Calculated properties

| formula | space group | system | theory | result |
|---|---|---|---|---|
| Mo8Co3Ir5 | Fmm2 | - | SevenNet-0 (machine-learned potential) | formation energy -0.24 eV per atom |
| Y2MnNi3Ga4 | P-4m2 | - | r2SCAN | lattice constant a 4.013 Å; lattice constant c 10.27 Å |
| Sr2CdO3 | Immm | neutral Cu_i center, 30-atom supercell | r2SCAN | largest shift of a host atom 0.700 Å |
| TiAl5 | Cmmm | (010) surface, 12.5 Å film | PBEsol | density of states within about 0.2 eV of the Fermi level 0.477 states/eV per atom |